Calculated properties

We ran r²SCAN on r²SCAN+rVV10 geometries on a free-standing (010) film of 6 cation layers cut from polar orthorhombic (Pca21) HfO2 (polar axis c, 2×1 cell, bare, doped with 2 Al for Hf and 1 O vacancy per 53 Å² cell, dopants in the outermost cation layer at the face with the higher vacuum level before doping) (remark: not checked against measurements) and found that its energy to dissolve Al from α-alumina, with the displaced host cations forming monoclinic HfO2 is 0.128 eV per Al and its change in vacuum level difference upon doping (initially higher-E_vac face minus initially lower-E_vac face) is -0.27 eV.
When the 6-cation-layer rutile (P42/mnm) SnO2(110) slab in vacuum (2×1 cell, bare, 2 Al_Sn + 1 V_O per 43 Å² cell, dopants in the second cation layer) is calculated with r²SCAN+rVV10 (remark: not checked against measurements), the solution energy (taking up corundum and giving off rutile SnO2) is 1.238 eV per Al and the ΔE_vac(doped) − ΔE_vac(undoped) with ΔE_vac taken as dopant-side face minus far face is 0.05 eV.
We ran r²SCAN+rVV10 on a free-standing (-111) film of 6 cation layers cut from monoclinic (P21/c) ZrO2 (bare, doped with 1 Al for Zr and 1 F for O per 44 Å² cell, dopants in the outermost cation layer) (remark: not checked against measurements) and found that its solution energy per aluminium atom from corundum and HF, releasing monoclinic ZrO2 and H2O is -0.551 eV per Al and its ΔE_vac(doped) − ΔE_vac(undoped) with ΔE_vac taken as dopant-side face minus far face is 0.01 eV.